| formula | case | method | remark | α_iso (static, electronic) [Å3] |
|---|---|---|---|---|
| gaseous WHF5 | name: pentafluorohydridotungsten | ωB97M-V without VV10//ωB97X-D3(BJ) | not checked against measurements | 6.85 |
| gaseous AlH3(NCMe) | name: (acetonitrile)trihydridoaluminium | ωB97M-V without VV10//ωB97X-D3(BJ) | not checked against measurements | 9.67 |
| gaseous Cu(allyl)2 | name: bis(allyl)copper | ωB97M-V without VV10//ωB97X-D3(BJ) | not checked against measurements | 18.3 |
| gaseous Ta(O)Me | name: methyloxotantalum | ωB97M-V without VV10//ωB97X-D3(BJ) | not checked against measurements; spin-contaminated | 11.8 |
| gaseous Zn(vinyl)2 | name: divinylzinc | ωB97M-V without VV10//ωB97X-D3(BJ) | not checked against measurements | 11.3 |
| gaseous SnEt4 | name: tetraethyltin | ωB97M-V without VV10//ωB97X-D3(BJ) | not checked against measurements | 20.9 |
| gaseous InF3(NHMe2) | name: (dimethylamine)trifluoroindium | ωB97M-V without VV10//ωB97X-D3(BJ) | not checked against measurements | 9.71 |
| gaseous Mg(OMe)2 | name: dimethoxomagnesium | ωB97M-V without VV10//ωB97X-D3(BJ) | not checked against measurements | 8.22 |